Q: What does LAK on r2SCAN geometries give for a Zn atom (bonded to 4 O; 3.55 Å from the defect) at interstitial H (charge +1; as a hydroxyl; nearest metals Zn at 2.4 Å, Zn at 2.5 Å, Zn at 2.6 Å, In at 2.7 Å and Zn at 2.9 Å) in amorphous InGaZnO<sub>4</sub> (remark: such values missed their lab check; a learned potential made the glass; includes a lasting rearrangement of the glass)?
A: The quadrupole coupling C_Q of ⁶⁷Zn is -11.0 MHz.